{"compound": "MgZr2Mo", "space_group": "P4/mmm, No. 123", "system": "+2.25% uniaxial strain along [001], other dimensions held", "method": "DFT (r2SCAN)", "mean distance to the nearest neighbour [Å]": 2.948, "shortest distance from Mo to its first shell of neighbours [Å]": 2.876, "longest distance from Mo to its first shell of neighbours [Å]": 2.876}
{"compound": "Pb4CdS2Se3", "space_group": "R-3m, No. 166", "system": "on the lattice of Pb4MgS2Se3", "method": "hybrid DFT (HSE06)", "mean distance to the nearest neighbour [Å]": 2.944, "mean distance from the Cd site to its 6 nearest neighbours [Å]": 2.864}
{"compound": "Ru7Rh2Ni", "space_group": "P3m1, No. 156", "system": "-4.5% biaxial strain in the (0001) plane, other dimensions held", "method": "DFT (r2SCAN)", "mean distance to the nearest neighbour [Å]": 2.553, "shortest distance from Rh to its first shell of neighbours [Å]": 2.527, "longest distance from Rh to its first shell of neighbours [Å]": 2.641}
{"compound": "NbPd2Au", "space_group": "R-3m", "system": "on the lattice of VPd2Au", "method": "DFT (r2SCAN)", "mean distance to the nearest neighbour [Å]": 2.742, "mean distance from the Nb site to its 12 nearest neighbours [Å]": 2.755}
{"compound": "orthorhombic BeSiN2", "space_group": "Pna21", "system": "-2.4% uniaxial strain along [010], other dimensions held", "method": "DFT (PBEsol)", "mean distance to the nearest neighbour [Å]": 1.732, "shortest distance from N to its first shell of neighbours [Å]": 1.730, "longest distance from N to its first shell of neighbours [Å]": 1.765}
{"compound": "Cd2SnGeS6", "space_group": "R3, No. 146", "system": "on the lattice of Zn2SnGeS6", "method": "r2SCAN+D3(BJ)", "mean distance to the nearest neighbour [Å]": 2.415, "mean distance from the Cd site to its 3 nearest neighbours [Å]": 2.513}
{"compound": "V5Mo4", "space_group": "P-3m1", "system": "on the lattice of Nb5Mo4", "method": "DFT (r2SCAN)", "mean distance to the nearest neighbour [Å]": 2.740, "mean distance from the V site to its first shell of neighbours [Å]": 2.959}
{"compound": "Al5PAs2Sb2", "space_group": "I-4m2", "system": "on the lattice of Ga5PAs2Sb2", "method": "DFT (r2SCAN)", "mean distance to the nearest neighbour [Å]": 2.487, "mean distance from the Al site to its 4 nearest neighbours [Å]": 2.520}
{"compound": "SnCd3SSe3", "space_group": "I4mm", "system": "on the lattice of SnGe3SSe3", "method": "DFT (r2SCAN)", "mean distance to the nearest neighbour [Å]": 2.830, "mean distance from the Cd site to its 6 nearest neighbours [Å]": 2.860}
{"compound": "quartz-type germanium oxide", "system": "+1.5% uniaxial strain along [1-100], other dimensions held", "method": "hybrid DFT (HSE06)", "mean distance to the nearest neighbour [Å]": 1.737, "shortest distance from Ge to its first shell of neighbours [Å]": 1.736, "longest distance from Ge to its first shell of neighbours [Å]": 1.742}
{"compound": "PdNb2Se6", "system": "sheet, on the lattice of PdNb2S6", "method": "DFT (r2SCAN)", "mean distance to the nearest neighbour [Å]": 2.510, "height between the outermost atoms [Å]": 4.021, "mean distance from the Se site to its 3 nearest neighbours [Å]": 2.579}
{"compound": "TaNbO5", "space_group": "Pm, No. 6", "system": "+2.4% biaxial strain in the (001) plane, other dimensions held", "method": "DFT (r2SCAN)", "mean distance to the nearest neighbour [Å]": 1.958, "shortest distance from Ta to its first shell of neighbours [Å]": 1.952, "longest distance from Ta to its first shell of neighbours [Å]": 2.162}
{"compound": "GdSn3", "space_group": "P4/mmm, No. 123", "system": "-1.5% uniaxial strain along [110], other dimensions held", "method": "DFT (PBEsol)", "mean distance to the nearest neighbour [Å]": 3.238, "shortest distance from Gd to its first shell of neighbours [Å]": 3.238, "longest distance from Gd to its first shell of neighbours [Å]": 3.287}
{"compound": "BaCuTe2", "space_group": "P4/nmm", "system": "+1% biaxial strain in the (001) plane, other dimensions held", "method": "DFT (r2SCAN)", "mean distance to the nearest neighbour [Å]": 2.846, "shortest distance from Cu to its first shell of neighbours [Å]": 2.559, "longest distance from Cu to its first shell of neighbours [Å]": 2.729}
{"compound": "CsBrF2", "space_group": "R-3m, No. 166", "system": "on the lattice of RbBrF2", "method": "DFT (PBEsol)", "mean distance to the nearest neighbour [Å]": 2.177, "mean distance from the Cs site to its 6 nearest neighbours [Å]": 2.824}
{"compound": "Ti5Al3", "space_group": "I4/mcm", "system": "on the lattice of Zr5Al3", "method": "DFT (r2SCAN)", "mean distance to the nearest neighbour [Å]": 2.859, "mean distance from the Ti site to its first shell of neighbours [Å]": 3.218}